At the MS1 level, orthorhombic MoIr (#51) (remark: doubtful: it includes the strain energy of another functional's geometry) shows a formation energy per atom of -0.3 eV atom⁻¹. At the HSE06 level, an orthorhombic VNb2TaO8(010) slab (#44) (10.2 Å thick) (remark: not the ground state; doubtful: it includes the strain energy of another functional's geometry) shows an E_surf of 0.6 J m-2. At the HSE06 level, tetragonal Sb2Ga2O4SeS (#107) shows a m_h* (harmonic average over directions) of 0.609 m_0. According to r²SCAN+D3(BJ), the (010) surface of Ga2Al3As5 (Cm) (6.0 Å film) has an ionization energy of 5.5 eV. At the optB86b-vdW level, a Vac_{O}^{0} center in hexagonal lithium peroxide (LiO) (#187) (O-rich environment, 48 atoms per supercell) (remark: doubtful: it includes the strain energy of another functional's geometry) shows an E_f of 0.4 eV. According to HISS, tetragonal Ca2Rh (#140) has a DOS near E_F (about ±0.4 eV) of 0.423 states/eV per atom. At the r²SCAN level, BaSrGe3 (C2/c) shows a DOS near E_F (about ±0.4 eV) of 0.454 states/eV per atom. At the PBEsol level, W substituting for Nb in cubic perovskite BaNbO3 (Pm-3m) (1 in 7) shows a DOS near E_F (about ±0.4 eV) of 0.253 states/eV per atom. At the r²SCAN level, a tetragonal Ba2VS4(100) slab (#139) (11.5 Å thick) shows a mean nearest-neighbour (NN) spacing of 2.588 Å, a z_max − z_min of the slab's atomic positions of 9.743 Å and a shortest interatomic distance of 2.145 Å. According to HSE06, hexagonal MgCu5 (#191) has a DOS near E_F (about ±0.4 eV) of 0.265 states/eV per atom. At the r²SCAN+rVV10 level, a Vac_{O}^{0} center (4-fold site) in monoclinic ordered SrZr0.5Ti0.5O3 (#12) (30-atom supercell) shows a total spin moment m_s of the cell of 1.955 μB and a maximum local spin moment of 0.260 μB. At the PBEsol level, a hexagonal MgPbSSe(11-20) slab (#187) (5.9 Å thick) shows a theoretical E_g (direct) of 0.484 eV. At the HISS level, an orthorhombic Ti2V2GaS8(110) slab (#44) (9.7 Å thick) (remark: doubtful: it includes the strain energy of another functional's geometry) shows an E_surf of 0.3 J m-2. At the PBEsol+D3(BJ) level, an isolated sheet of monoclinic ordered GaTe0.5S0.5 (#12) (1 layer thick) (remark: doubtful) shows a m_h* (harmonic average over directions) of 3.001 m_0. According to vdW-DF-cx, tetragonal Rh2In2Sn (#127) (remark: doubtful: it includes the strain energy of another functional's geometry) has a formation energy per atom of -0.3 eV atom⁻¹. According to PET-MAD-S 1.6 (machine-learned potential), a Vac_{Ge}^{0} center (site 2 of 2) in trigonal GST-427 (relative to the pure elements, supercell of 52 atoms) (remark: doubtful: it includes the strain energy of another functional's geometry) has an E_f of -0.2 eV. According to HSE06, Cu substituting for Fe in Hf2Fe2Zn (P4/mbm) (1 in 12) has a DOS near E_F (about ±0.4 eV) of 0.516 states/eV per atom, a degree of spin polarisation around E_F of 5.57 %, a total spin moment m_s of the cell of 18.45 μB and a maximum local spin moment of 2.473 μB. At the r²SCAN level, the (10-10) surface of CrRhAs (P-62m) (5.5 Å film) (remark: not the ground state) shows an E_surf of 1.5 J m-2. According to PBEsol, a monoclinic MgLa2Pt2Al3(010) slab (#8) (8.7 Å thick) has a DOS near E_F (about ±0.2 eV) of 0.592 states/eV per atom. At the HSE06 level, a (10-10)-oriented film of Na3Ba3As2Bi (slab thickness of about 7 Å, indexed in the ordered cell, Ba atoms nearest the surface replaced with Ca) shows a theoretical E_g (direct) of 0.583 eV. According to r²SCAN+D3(BJ), an isolated sheet of monoclinic ordered MoSe1.8Te0.2 (#8) (1 layer thick) (remark: doubtful) has an ionization energy of 5.6 eV. According to HLE16, a cotunnite hafnium oxide(010) slab (9.9 Å thick) has an ionization energy of 9.1 eV. At the MS0 level, InSeO3F (P21/m) shows a theoretical widest gap in the density of states around E_F of 3.413 eV and a theoretical energy gap between occupied and unoccupied states of 3.413 eV. According to HSE06, a tetragonal Co2ZnGe(110) slab (#123) (4.0 Å thick) (remark: doubtful: it includes the strain energy of another functional's geometry) has an E_surf of 0.3 J m-2.